First-principles data

Calculations on a missing H atom (v_H) in KF·2H₂O (Pmc2₁) (2b position, fractional coordinates 0.5, 0.27, 0.71) with HSE06 hybrid DFT yield a (0/-) level relative to the valence band maximum of 3.56 eV and a (0/-) level's depth below the conduction band minimum of 3.72 eV.

With DD-RSH-CAM, we obtain for N on Te's site in Ag2CdGeTeSe3 (Cm) a (0/-) level relative to the valence band maximum of 0.03 eV and a (0/-) level's depth below the conduction band minimum of 0.89 eV.

Calculations on a F interstitial adjacent to a Ga-for-Zr substitution (Fᵢ–Ga_Zr) in monoclinic O₂Zr with HSE06 hybrid DFT yield a (0/2-) level relative to the valence band maximum of 2.07 eV and a (0/2-) level's depth below the conduction band minimum of 3.14 eV.

With r2SCAN with HSE06 band edges, we obtain for a missing N atom (v_N) in BeCN₂ (I-4m2) a (+/0) level relative to the valence band maximum of 3.39 eV, a (+/0) level's depth below the conduction band minimum of 1.62 eV, a (0/2-) level relative to the valence band maximum of 3.74 eV, a (0/2-) level's depth below the conduction band minimum of 1.26 eV, a (2-/3-) level relative to the valence band maximum of 4.83 eV and a (2-/3-) level's depth below the conduction band minimum of 0.17 eV.

With DD-RSH-CAM, we obtain for a N-for-O substitution (N_O) in Hf₂O₅Se₂Y₂ (I4/mmm) (8g site at (0, 0.5, 0.1)) (remark: further charges may be stable) a (0/-) level relative to the valence band maximum of 0.29 eV and a (0/-) level's depth below the conduction band minimum of 3.32 eV.

With r2SCAN with HSE06 band edges, we obtain for an Yb-for-Na substitution (Yb_Na) in α-NaS₂Sb (remark: further charges may be stable) a (2+/+) level relative to the valence band maximum of 0.41 eV, a (2+/+) level's depth below the conduction band minimum of 1.17 eV, a (+/-) level relative to the valence band maximum of 1.21 eV and a (+/-) level's depth below the conduction band minimum of 0.37 eV.

Calculations on a H interstitial (Hᵢ) in ordered Sc₀.₅Al₀.₅N (Pmc2₁) with r2SCAN with HSE06 band edges yield a (+/-) level relative to the valence band maximum of 2.41 eV and a (+/-) level's depth below the conduction band minimum of 1.82 eV.

Calculations on an As-for-S substitution (As_S) in zinc-blende SZn with r2SCAN with HSE06 band edges yield a (0/-) level relative to the valence band maximum of 1.25 eV and a (0/-) level's depth below the conduction band minimum of 2.12 eV.

Calculations on Fe on Ta's site in Cu3TaTe4 (P-43m) with HSE06 hybrid DFT yield a (+/0) level relative to the valence band maximum of 0.02 eV, a (+/0) level's depth below the conduction band minimum of 1.70 eV, a (0/-) level relative to the valence band maximum of 0.48 eV, a (0/-) level's depth below the conduction band minimum of 1.24 eV, a (-/2-) level relative to the valence band maximum of 1.00 eV and a (-/2-) level's depth below the conduction band minimum of 0.72 eV.

Calculations on a Si-for-Ga substitution (Si_Ga) in CdGa₄Sb₄Se (R3m) (site at 0 0 0.6, multiplicity 3, Wyckoff letter a) with r2SCAN+rVV10 with HSE06 band edges yield a (+/0) level relative to the valence band maximum of 0.79 eV and a (+/0) level's depth below the conduction band minimum of 0.01 eV.

With DD-RSH-CAM, we obtain for Li on Ca's site in CaGe4O9 (C2) a (0/-) level relative to the valence band maximum of 2.56 eV and a (0/-) level's depth below the conduction band minimum of 4.58 eV.

Calculations on a missing O atom (v_O) in HO₃Te (Pna2₁) (site at 0.15 0.84 0.22, multiplicity 4, Wyckoff letter a) with r2SCAN+rVV10 with HSE06 band edges (remark: further charges may be stable) yield a (2+/+) level relative to the valence band maximum of 0.61 eV, a (2+/+) level's depth below the conduction band minimum of 3.35 eV, a (+/0) level relative to the valence band maximum of 0.62 eV and a (+/0) level's depth below the conduction band minimum of 3.34 eV.